H_i near the a-Al₂O₃/bixbyite In₂O₃(001) interface, 0.9 Å into the bixbyite In2O3 from interface 1, bonded to 1 O at charge +1, bonded to 1 Al + 1 In at charge -1 / r2SCAN (remark: one site in one model; one charge is only metastable; includes a wider rearrangement of the stack; its depth differs with its charge; the same calculation in HSE06 missed its lab check) / transition level above valence band of bixbyite In2O3 (+1/0) 5.14 eV / transition level above valence band of bixbyite In2O3 (+1/-1) 3.20 eV